Simulation summary

| formula | space group | theory | result |
|---|---|---|---|
| Ca2La3Ir2 | C2/m | DFT-r2SCAN | Ca 3d contribution to N(EF) in states per eV per Ca atom 0.44; La 5d contribution to N(EF) in states per eV per La atom 0.87; La 4f contribution to N(EF) in states per eV per La atom 0.061; Ir 5d contribution to N(EF) in states per eV per Ir atom 0.20 |
| tetragonal AuPdTaTi | #99 | DFT-r2SCAN | Ti 3d contribution to N(EF) in states per eV per Ti atom 0.56; Ta 5d contribution to N(EF) in states per eV per Ta atom 0.45; Pd 4d contribution to N(EF) in states per eV per Pd atom 0.12; Au 5d contribution to N(EF) in states per eV per Au atom 0.048 |
| monoclinic Ga5Zn2Ag4 | #12 | DFT-r2SCAN | Ag 4d contribution to N(EF) in states per eV per Ag atom 0.052; Zn 3d contribution to N(EF) in states per eV per Zn atom 0.008; Ga 4s contribution to N(EF) in states per eV per Ga atom 0.092; Ga 4p contribution to N(EF) in states per eV per Ga atom 0.32 |
| tetragonal CrMoNb2 | #123 | DFT-r2SCAN | Nb 4d contribution to N(EF) in states per eV per Nb atom 0.51; Mo 4d contribution to N(EF) in states per eV per Mo atom 0.62; Cr 3d contribution to N(EF) in states per eV per Cr atom 0.99 |
| Zr2VRh | P4/mmm | DFT-r2SCAN | Zr 4d contribution to N(EF) in states per eV per Zr atom 0.96; V 3d contribution to N(EF) in states per eV per V atom 0.82; Rh 4d contribution to N(EF) in states per eV per Rh atom 0.43 |
| hexagonal GaRuZr | #189 | DFT-r2SCAN | Zr 4d contribution to N(EF) in states per eV per Zr atom 0.84; Ru 4d contribution to N(EF) in states per eV per Ru atom 0.58; Ga 4s contribution to N(EF) in states per eV per Ga atom 0.035; Ga 4p contribution to N(EF) in states per eV per Ga atom 0.55 |
| hexagonal In9Ru2Ba | #191 | DFT-r2SCAN | Ba 5d contribution to N(EF) in states per eV per Ba atom 0.18; Ru 4d contribution to N(EF) in states per eV per Ru atom 0.58; In 5s contribution to N(EF) in states per eV per In atom 0.028; In 5p contribution to N(EF) in states per eV per In atom 0.26 |
| orthorhombic SnBa4SbO | #63 | r2SCAN+rVV10 | Ba 5d contribution to N(EF) in states per eV per Ba atom 0.21; Sn 5s contribution to N(EF) in states per eV per Sn atom 0.014; Sn 5p contribution to N(EF) in states per eV per Sn atom 1.80; Sb 5s contribution to N(EF) in states per eV per Sb atom 0.002; Sb 5p contribution to N(EF) in states per eV per Sb atom 0.17; O 2p contribution to N(EF) in states per eV per O atom 0.014 |